| formula | symmetry | system | theory | remark | result |
|---|---|---|---|---|---|
| bare Ir(111) surface | - | surface Ir atom (bonded to 9 Ir, and to Ge of the adsorbate; level with the adsorbate-free surface's top heavy atom) beside intact adsorbed GeCl4, adsorbate coverage of 0.98 per nm² | r2SCAN on r2SCAN+rVV10 geometries | partly dissociated, with a bond stretched by over 18%; at best metastable, as a reacted form is lower | Bader charge on Ir in the ground state -0.18 e; Ir Bader charge (core-hole state, incl. hole charge) -0.33 e |
| InGaZnO4 | P2/m, no. 10 | tungsten–gallium defect pair (W_In–Ga_Zn), cation-ordered model, 6-fold O-coordinated In site, mean neighbour distance 2.19 Å, spin moment 1 μB at charge +3 and 2 μB at charge +2 | HISS | the pair isn't bound at some charges; such values missed their lab check | E(q = +3, Req of q = +2) − E(q = +3, Req of q = +3) 1.10 eV; Huang–Rhys factor S for relaxation in charge state +3 from the geometry of charge state +2 23; ħω_eff, charge state q = +3, along the +3/+2 configuration coordinate 43 meV; E(q = +2, Req of q = +3) − E(q = +2, Req of q = +2) 1.11 eV; Huang–Rhys factor S for relaxation in charge state +2 from the geometry of charge state +3 24; ħω_eff, charge state q = +2, along the +3/+2 configuration coordinate 41 meV |
| Au | Fm-3m | interstitial C, most stable site, C next to 4 Au | r²SCAN | - | net Bader charge of carbon -0.29 e; volume of the C atom's Bader basin 8.2 Å^3 |
| amorphous indium gallium oxide with an atomic In:Ga ratio of 1:1 | - | O atom (neighbours Ga at 1.82 Å (which has 4 O), Ga at 1.87 Å (5 O), In at 2.19 Å (5 O); 2.65 Å from the defect) at interstitial H (charge -1; as H on metal; nearest metals In at 1.8 Å, Ga at 2.9 Å, Ga at 3.0 Å, Ga at 3.2 Å and Ga at 3.3 Å) | r²SCAN | such values missed their lab check; a learned potential made the glass; usually not the lowest form at this charge; the sign means little, as η is near 1 | ¹⁷O quadrupole coupling constant (C_Q) 5.64 MHz; asymmetry ηQ of the quadrupole coupling tensor 0.99 |